Compound; Space group; Theory; Result
C14H12MnN2O4S; #2; r²SCAN+rVV10; "density of states effective mass for electrons 9.3 m_e; N_C (300 K) 7.1e+20 cm⁻³; energy separation to the next conduction band of the same spin 0.08 eV; hole DOS mass m_dh 20 m_e; effective density of states in the valence band at 300 K 2.3e+21 cm⁻³; separation of the two highest valence bands in the VBM spin channel 0.02 eV"
Ag3Cr(NH3)6(CN)6·2H2O; #2; r²SCAN+rVV10; "density of states effective mass for electrons 6.3 m_e; N_C (300 K) 4e+20 cm⁻³; energy separation to the next conduction band of the same spin 0.01 eV; energy separation to the opposite-spin conduction band minimum 0.00 eV; hole effective mass 9.5 m_e; hole DOS mass m_dh 8.3 m_e"